LiCa₂SiN₃ [P2₁/c, #14] by r²SCAN => energy above hull 49 meV/atom, cohesive energy 4.74 eV/atom, density 2.96 g/cm³
Sc₄S [R-3m, #166] by r²SCAN => elastic constant (C11) 131 GPa, elastic constant (C12) 33.9 GPa, elastic constant (C13) 30.2 GPa, elastic constant (C33) 138 GPa, elastic constant (C44) 28.5 GPa, elastic constant (C14) -17.5 GPa